Computed values

HSE06-D3(BJ)//r2SCAN+rVV10 predicts that the reaction O-H* + Ru(EtCp)2 → O-Ru(EtCp)* + EtCpH (Ru(EtCp)2 = bis(ethylcyclopentadienyl)ruthenium) at a full inhibitor layer of aniline (bound by aniline + OH* → C6H6N* + H2O; 4.5 per nm²) on non-crystalline Al₂O₃ with 7.2 surface OH groups per square nanometer (surface cell area 1.11 nm²) (remark: not checked against measurements; from a constrained structure, not a true saddle; one patch of a glass that a learned potential made; the slab has a lower form) has a transition-state energy (relative to the separated reactants) of 8.92 eV, an activation barrier (from the adsorbed state) of 9.65 eV and a shift of the transition-state energy by the inhibitor (inhibited less uninhibited surface, each at its best site) of 7.96 eV.
rev-vdW-DF2//r2SCAN+rVV10 predicts that the reaction Ru(PhEt)(Et-chd) → Ru(PhEt)* + Et-chd* (Ru(PhEt)(Et-chd) = (1-ethyl-1,4-cyclohexadiene)(ethylbenzene)ruthenium) at a full inhibitor layer of 3-hexyne (bound by hexyne → C6H9* + ½ H2; 2.8 per nm²) on clean TiN(100) (surface cell area 1.78 nm²) (remark: not checked against measurements; from a constrained structure, not a true saddle) has a transition-state energy (relative to the separated reactants) of 3.50 eV, an activation barrier (from the adsorbed state) of 4.23 eV and a shift of the transition-state energy by the inhibitor (inhibited less uninhibited surface, each at its best site) of 3.11 eV.
r2SCAN+rVV10 gives the reaction RuCpEt(CO)2 → RuC9H10O2* (in which the surface's Si-N bond parts; RuCpEt(CO)2 = dicarbonyl(cyclopentadienyl)(ethyl)ruthenium) at a full inhibitor layer of acetic acid (bound by AcOH + NH2* → C2H3O2* + NH3; 4.3 per nm²), less one molecule per cell, on amorphous Si3N4 with 4.3 NH2 and 4.3 NH per nm² (1.16 nm² cell) (remark: not checked against measurements; its edge-sharing tetrahedra may be unusually reactive; one patch of a glass that a learned potential made; the slab has a lower form) a transition-state energy (relative to the separated reactants) of 0.60 eV, an activation barrier (from the adsorbed state) of 1.46 eV, a shift of the transition-state energy by the inhibitor (inhibited less uninhibited surface, each at its best site) of 0.24 eV and a reaction energy (from the separated reactants to the adsorbed products) of -0.85 eV.
optB88-vdW//r2SCAN+rVV10 predicts that the reaction HfCl4 → HfCl3* + Cl* at a full inhibitor layer of ethanol (bound by EtOH → C2H5O* + ½ H2; 6.7 per nm²), less one molecule per cell, on bare W(110) surface (surface cell area 1.48 nm²) (remark: not checked against measurements; from a constrained structure, not a true saddle; the inhibitors move aside, over an unknown barrier; the reference layer relaxed to a lower form; the top may be a constrained point on the way into the layer) has a transition-state energy (relative to the separated reactants) of 0.19 eV and a shift of the transition-state energy by the inhibitor (inhibited less uninhibited surface, each at its best site) of 2.63 eV.
optB88-vdW//r2SCAN+rVV10 predicts that the reaction [C6H17N2Si]* + MoO2Cl2 → Cl* + [C6H17N2Si]MoO2Cl* at a full inhibitor layer of bis(dimethylamino)dimethylsilane (bound by SiMe2(NMe2)2 → SiC6H17N2* + ½ H2; 1.9 per nm²) on bare Ru(0001) surface (surface cell area 1.57 nm²) (remark: not checked against measurements; from a constrained structure, not a true saddle) has a transition-state energy (relative to the separated reactants) of 0.07 eV.
HSE06-D3(BJ)//r2SCAN+rVV10 gives the reaction MoCl5 → MoCl4* + Cl* at a full inhibitor layer of ethanol (bound by EtOH + OH* → C2H5O* + H2O; 5.9 per nm²) on non-crystalline HfO₂ with 6.7 surface OH groups per square nanometer (surface cell area 1.19 nm²) (remark: not checked against measurements; from a constrained structure, not a true saddle; one patch of a glass that a learned potential made) a transition-state energy (relative to the separated reactants) of 0.24 eV and a shift of the transition-state energy by the inhibitor (inhibited less uninhibited surface, each at its best site) of 3.14 eV.
rev-vdW-DF2//r2SCAN+rVV10 predicts that the reaction O-H* + Ru(EtCp)2 → O-Ru(EtCp)* + EtCpH (Ru(EtCp)2 = bis(ethylcyclopentadienyl)ruthenium) at a full inhibitor layer of hexamethyldisilazane (bound by SiMe3(NHSiMe3) + H* → SiC3H9* + SiC3H11N; 2.8 per nm²) on non-crystalline SiO₂ with 4.1 surface OH groups per square nanometer (surface cell area 1.45 nm²) (remark: not checked against measurements; from a constrained structure, not a true saddle; one patch of a glass that a learned potential made; the slab has a lower form) has a transition-state energy (relative to the separated reactants) of 5.01 eV and an activation barrier (from the adsorbed state) of 5.49 eV.
optB88-vdW//r2SCAN+rVV10 predicts that the reaction MoO2Cl2 → MoO2Cl* + Cl* at a full inhibitor layer of trichloro(propyl)silane (bound by Si(nPr)Cl3 → SiC3H7* + 3 Cl*; 2.0 per nm²) on bare Mo(110) surface (surface cell area 1.54 nm²) (remark: not checked against measurements; the inhibitors move aside, over an unknown barrier; the top may be a constrained point on the way into the layer) has a transition-state energy (relative to the separated reactants) of -0.78 eV.
optB88-vdW//r2SCAN+rVV10 predicts that the reaction Ru(tmm)(CO)3 → Ru(tmm)(CO)2* + CO* (Ru(tmm)(CO)3 = tricarbonyl(trimethylenemethane)ruthenium) at a full inhibitor layer of methanesulfonic acid (bound by MeSO3H → CH3SO3* + ½ H2; 5.4 per nm²) on bare Cu(111) surface (surface cell area 1.48 nm²) (remark: not checked against measurements; a higher saddle may lie on the way; a surface atom is drawn up, over an unknown barrier; an unconfirmed saddle; the inhibitors move aside, over an unknown barrier; the reference layer relaxed to a lower form) has a transition-state energy (relative to the separated reactants) of 1.12 eV, an activation barrier (from the adsorbed state) of 1.72 eV and a shift of the transition-state energy by the inhibitor (inhibited less uninhibited surface, each at its best site) of 1.16 eV.